{"formula": "ZrTiO4", "sg": "P-4m2", "case": "at 6 GPa", "xc": "rigid-ion Morse (force field)", "min. optical phonon freq. at Γ (imag. as negative) [1/cm]": -171.4}
{"formula": "CaF2-type CoSi2", "case": "uniaxial [111] strain of +0.5%", "xc": "PBEsol", "min. optical phonon freq. at Γ (imag. as negative) [1/cm]": 338.0}